| Crystal | Symmetry | System | experimental value | Functional | me* [m_e] |
|---|---|---|---|---|---|
| ordered Cd0.75Mg0.25S0.5Te0.5 | Pm | - | - | DFT (r2SCAN) | 0.15 |
| AlYN2 | C2/m | on the lattice of YScN2 | - | DFT (PBEsol) | 0.40 |
| ordered BaAl0.5Ga0.5SnH | P3m1 | - | - | DFT (r2SCAN) | 0.08 |
| cinnabar (HgS) | - | +1.5% shear strain between [1-100] and [11-20] | unstrained HgS (zinc blende, F-43m): electron mass = 0.05 m_e | vdW-DF | 0.44 |
| CF5NS2 | P-1 | - | - | r²SCAN+D3(BJ) | 3.42 |
| BiTeF | P63mc | - | - | GLLB-SC | 0.32 |
| Hg3GeO4 | P1 | - | - | DFT-LDA | 0.59 |
| ordered Mg2Sn0.5Si0.5O4 | P3m1 | -1% uniaxial strain along [1-100] | - | DFT (PBEsol) | 0.41 |